With HSE06, we obtain for the Al_{Zr} defect in orthorhombic strontium zirconate (space group Pnma, orthorhombic) a transition level above valence band (+1/-1) of 1.10 eV and a transition level below conduction band (+1/-1) of 4.21 eV.
Calculations on AlInO4Zn (0 0 1) (space group Cmcm, orthorhombic) (terminated by a half layer of In, with O beneath) with r2SCAN yield a surface energy of 1.62 J/m2.